DFT results

## polar orthorhombic hafnium oxide (Pca21), silicon-titanium pair (Si_Hf–Ti_Hf), spin-3/2 center with charge -3 and roughly C1 symmetry
hybrid DFT (HSE06) results
remark: a state with opposed spins is lower; the ground state is unsure; the electron may be partly the host's own
total spin-up minus spin-down population of the Hf atoms: 0.12 electrons
total spin-up minus spin-down population of the O atoms: 0.60 electrons
total spin-up minus spin-down population of the Si atoms: 0.61 electrons
total spin-up minus spin-down population of the Ti atoms: 1.68 electrons

## HfZrO4 (HZO) (Pc), tungsten-vacancy pair (W_Hf–v_Zr), polar orthorhombic polymorph, (001) planes occupied alternately by hafnium and zirconium, defect with net charge -1, electron spin 1/2 and symmetry close to C1
DD-PBE0 on HSE06 geometries results
remark: this charge is never the stable one
total spin-up minus spin-down population of the Hf atoms: 0.00 electrons
total spin-up minus spin-down population of the O atoms: 1.02 electrons
total spin-up minus spin-down population of the W atoms: 0.00 electrons
total spin-up minus spin-down population of the Zr atoms: -0.02 electrons